First-principles data

| compound | case | theory | remark | result |
|---|---|---|---|---|
| dehydrated amorphous SiO2 with strained, exposed Si sites and 1.4 free OH/nm² | N atom (in C6H16HfN2; bonded to 2 C and Hf, and to Si of the surface) of reacted Hf(NEtMe)4 (split into C6H16HfN2 (on O and Si) and 2 × C3H8N (on Si)), coverage = 0.69/nm2 | PBEsol ΔSCF on r²SCAN+rVV10 geometries | its lab check passed, but had no case like this; one small patch, and a learned potential made the glass; the surface is metastable, as it has a lower form; other products may be lower | N 1s XPS binding energy referred to the vacuum level of the surface before adsorption and calibrated to a single measured peak 404.64 eV |
| β-Si3N4(0001) termination carrying 6.0 NH2 + 6.0 NH per nm² | surface N atom (bonded to 2 H and Si, and to Al of the adsorbate; donating an H bond to N; level with the adsorbate-free surface's top heavy atom; one of 2 alike) beside the adsorbed product of the step N-AlEt2* + NH3 → N-AlEt(NH2)* + C2H6 (earlier: AlEt3 monomer binds at N-H and loses Et as C2H6), coverage = 0.67/nm2 | r²SCAN ΔSCF on r²SCAN+rVV10 geometries | its lab check passed, but had no case like this; the product may have lower forms | N 1s XPS binding energy referred to the vacuum level of the surface before adsorption and calibrated to a single measured peak 402.81 eV; binding energy offset of the nitrogen 1s photoemission peak from the substrate's own peak 2.39 eV; ΔBE_initial(N 1s) vs. substrate peak 1.57 eV; final-state (screening) contribution to the N 1s binding energy shift from the substrate line 0.82 eV |